{"formula": "Ba₄RhI₄", "sg": "C2/m", "xc": "r²SCAN+rVV10", "mean Bader charge (Ba) [e]": 1.27, "mean Bader charge (Rh) [e]": -1.91, "mean Bader charge (I) [e]": -0.79}
{"formula": "BaMgAg₂", "sg": "R3m", "xc": "r²SCAN", "plasma frequency [eV]": 4.49, "rms Fermi velocity [×10⁵ m/s]": 6.43, "resistivity times mean free path [×10⁻¹⁶ Ω m²]": 17.6, "lowest plasma frequency [eV]": 2.67, "highest plasma frequency [eV]": 5.16, "resistivity times mean free path along best axis [×10⁻¹⁶ Ω m²]": 14.2}
{"formula": "Ca₂Au₅Sn", "sg": "I4mm", "xc": "r²SCAN", "mean Bader charge (Ca) [e]": 1.47, "mean Bader charge (Au) [e]": -0.69, "mean Bader charge (Sn) [e]": 0.54}
{"formula": "BaEuAg₂Se₂F₂", "sg": "P4mm", "xc": "r²SCAN", "mean Bader basin volume (Ag) [Å³]": 19.7, "mean Bader basin volume (Ba) [Å³]": 24.1, "mean Bader basin volume (Eu) [Å³]": 19.4, "mean Bader basin volume (Se) [Å³]": 29.0, "mean Bader basin volume (F) [Å³]": 14.1}
{"formula": "MgCoP", "sg": "Pnma", "xc": "r²SCAN", "mean spins with what they induce (Co) [μB]": 0.48}
{"formula": "Sr₃YCrO₆", "sg": "R3̄c", "xc": "r²SCAN+U", "quadrupole coupling size (O) [MHz]": 2.05, "highest NQR line (O) [MHz]": 0.598}
{"formula": "LiSO₃Br", "sg": "C2/m", "xc": "r²SCAN+rVV10 shifted to the HSE06 gap", "onset of direct absorption at 1 per μm [eV]": 5.63, "calculated onset above band gap [eV]": 0.67, "onset of direct absorption at 10 per μm [eV]": 6.39, "direct absorption at 589 nm [per μm]": 0.00, "efficiency of an ideal solar cell 0.5 μm thick by direct absorption [%]": 0.0}
{"formula": "LaIrIn", "sg": "C2/m", "xc": "r²SCAN", "unscreened plasma energy of free electrons [eV]": 2.85, "least unscreened plasma energy over polarisations [eV]": 2.32, "lowest plasmon [eV]": 11.86, "sunlight absorbed by an opaque piece [%]": 47, "daylight through a 10 nm film [%]": 25, "width of hyperbolic range [eV]": 0.00}
{"formula": "Tl₃U₂NpTe₆", "sg": "C2/m", "xc": "r²SCAN+rVV10", "largest spin moment within a sphere [μB]": 3.88}
{"formula": "La2CdPtO6", "sg": "P21/c", "xc": "r²SCAN", "electrons per atom (filled shells, La 5d)": 1.2, "band centre from the valence band top (filled shells, La 5d) [eV]": -3.38, "electrons per atom (filled shells, La 4f)": 0.2, "band centre from the valence band top (filled shells, La 4f) [eV]": -2.33, "electrons per atom (filled shells, Cd 4d)": 9.9, "band centre from the valence band top (filled shells, Cd 4d) [eV]": -7.43}
{"formula": "MgAu4Zn2", "sg": "I4/mmm", "xc": "r²SCAN", "quadrupole coupling size (Zn) [MHz]": 2.33, "highest NQR line (Zn) [MHz]": 0.683}
{"formula": "Ba₂CaIn₂Bi₄", "sg": "C2/m", "xc": "r²SCAN+rVV10", "quadrupole coupling size (Ca) [MHz]": 1.07, "highest NQR line (Ca) [MHz]": 0.213, "field gradient Vzz (In) [×10²¹ V/m²]": 8.83, "field gradient's asymmetry (In)": 0.82, "quadrupole coupling size (In) [MHz]": 165, "highest NQR line (In) [MHz]": 25.9}
{"formula": "KGe₂SbBr₈", "sg": "P1̄", "xc": "r²SCAN+rVV10", "mean Bader basin volume (K) [Å³]": 21.4, "mean Bader basin volume (Ge) [Å³]": 20.2, "mean Bader basin volume (Sb) [Å³]": 20.8, "mean Bader basin volume (Br) [Å³]": 38.7}
{"formula": "C₁₁H₈FeN₄O₇", "sg": "P1̄", "xc": "r²SCAN with spin–orbit coupling", "magnetic anisotropy constant [MJ/m³]": 0.31, "magnetic anisotropy energy [meV per magnetic atom]": 0.68, "spin magnetisation [T]": 0.13}
{"formula": "Ca₃SeO₆", "sg": "P2₁/c", "xc": "r²SCAN", "bulk modulus [GPa]": 134}
{"formula": "LaYPd5Si2", "sg": "P4/mmm", "xc": "r²SCAN", "shear modulus [GPa]": 45.5, "Young's modulus [GPa]": 122, "Poisson ratio": 0.34, "density [g/cm³]": 8.48, "hydrostatic bulk modulus [GPa]": 128, "universal anisotropy index": 0.23}
{"formula": "V₃SI₃Br₄", "sg": "Cm", "xc": "HSE06", "calculated least direct gap [eV]": 1.48, "calculated band gap with spin-orbit coupling [eV]": 1.26}
{"formula": "K4Na2Si6O15", "sg": "C2/c", "xc": "r²SCAN", "electrons per atom (filled shells, K 3p)": 6.0, "band centre from the valence band top (filled shells, K 3p) [eV]": -11.34, "electrons per atom (filled shells, Si 3p)": 0.9, "band centre from the valence band top (filled shells, Si 3p) [eV]": -4.41, "electrons per atom (filled shells, O 2p)": 5.2, "band centre from the valence band top (filled shells, O 2p) [eV]": -2.46}
{"formula": "Li3Sc3SiS8", "sg": "R-3m", "xc": "r²SCAN", "electron mass (in the ab plane) [m_e]": 0.32, "electron mass (along c) [m_e]": 2.2}
{"formula": "TaNi2Ru", "sg": "P4/mmm", "xc": "r²SCAN", "absorption of a small sphere in water (400 to 700 nm) [μm²/μm³]": 8.4, "absorption of a small sphere in water (700 to 1350 nm) [μm²/μm³]": 2.3}
{"formula": "CuSbTe", "sg": "Pnma", "xc": "r²SCAN+rVV10", "colour CIELAB (L*)": 71, "colour CIELAB (a*)": 4, "colour CIELAB (b*)": -3, "colour CIELAB (C*)": 5}
{"formula": "RbTi4O8", "sg": "Cm", "xc": "HSE06", "calculated band gap [eV]": 1.04}
{"formula": "C2H6KN4O4P", "sg": "Fdd2", "xc": "r²SCAN+rVV10", "field gradient Vzz (P) [×10²¹ V/m²]": -5.36, "field gradient's asymmetry (P)": 0.45}
{"formula": "Y₈Ge₅As", "sg": "I4̄", "xc": "r²SCAN", "plasma frequency [eV]": 1.51, "rms Fermi velocity [×10⁵ m/s]": 1.65, "resistivity times mean free path [×10⁻¹⁶ Ω m²]": 38.9, "lowest plasma frequency [eV]": 1.50, "highest plasma frequency [eV]": 1.53, "resistivity times mean free path along best axis [×10⁻¹⁶ Ω m²]": 38.0}